[HSE06@PBE] SnSi7C8 (P3m1, #156), +3% [11-20] uniaxial strain, lateral dimensions fixed: calculated smallest direct gap = 3.284 eV
[PBE] Ge2STe (P4/mmm, #123): lattice constant a = 4.068 Å, lattice constant c = 5.755 Å, density = 5.317 g/cm³, mean distance to the nearest neighbour = 2.876 Å, shortest distance from Te to its first shell of neighbours = 2.876 Å, longest distance from Te to its first shell of neighbours = 2.877 Å
[PET-OMAD-S (machine-learned potential)] In5P2As3 (R3m, #160), -1.5% biaxial strain parallel to (11-20): volume = 27 Å³ per atom
[PBE+D3(BJ)] molybdenum rhenium sulfide (MoReS4) (P-3m1, #164), at 1 GPa: lattice constant a = 3.126 Å, lattice constant c = 23.64 Å, density = 6.812 g/cm³, mean distance to the nearest neighbour = 2.393 Å, shortest distance from Re to its first shell of neighbours = 2.381 Å, longest distance from Re to its first shell of neighbours = 2.412 Å